Computed values

* GaB5N5P (Cm, monoclinic): PBE+D3(BJ) heat of formation -0.9 eV atom⁻¹
* Al3GaSe6 (R3): PBE heat of formation -0.7 eV atom⁻¹
* Sc7InN8 (R-3m, rhombohedral): PBE heat of formation -1.6 eV atom⁻¹
* perovskite NaSbO3 (Pnma, orthorhombic), started as Pnma: r2SCAN+D3(BJ) (remark: doubtful: it includes the strain energy of another functional's geometry) heat of formation -1.8 eV atom⁻¹